compound & system & theory & remark & result \\
\hline
the aqueous cleavage of the Si-O bond of SiF3-OSi(OH)3 (a cluster model of SiO2) by acetic acid & 3 further explicit waters, etchant at 1 mol/L, associative path & ωB97M-V/C-PCM//B3LYP-D4 & this method missed its lab check & relative Gibbs energy of the pre-reactive complex (25 °C, separated reactants as zero) 14.4 kJ/mol; first transition-state free energy referenced to the reactants at infinite separation (silicon–oxygen bond formation, 25 °C) 25.7 kJ/mol; ΔG(INT1, adduct) at 25 °C relative to separated reactants 24.4 kJ/mol; ΔG‡(TS2) with respect to the separated reactants for Si–O bond formation at 25 °C 52.9 kJ/mol; Gibbs free energy of the second intermediate (adduct) relative to the separated reactants at 25 °C 29.0 kJ/mol; TS3 free energy vs. free reactants (H transfer with Si-O bond rupture, 25 °C) 61.9 kJ/mol \\
aqueous cleavage of the Si-O bond of Si-OH at a corner of the cube Si8O12, whose other corners bear H (a cluster model of SiO2) by HF2⁻ & plus 3 explicit H2O, etchant conc. 1 M, proceeding associatively & PBE0-D3(BJ)/SMD//B3LYP-D4 & this method missed its lab check & relative Gibbs energy of the pre-reactive complex (25 °C, separated reactants as zero) 21.4 kJ/mol; first transition-state free energy referenced to the reactants at infinite separation (silicon–fluorine bond formation, 25 °C) 58.8 kJ/mol; ΔG(INT1, adduct) at 25 °C relative to separated reactants 41.5 kJ/mol; free energy at 25 °C of the second activated complex (2 hydrogen transfers) relative to the sum of the individual reactant free energies 59.8 kJ/mol; Gibbs free energy of the second intermediate (adduct) relative to the separated reactants at 25 °C 50.4 kJ/mol; ΔG(TS3, Si–O cleavage) vs. separated reactants at 25 °C 62.6 kJ/mol \\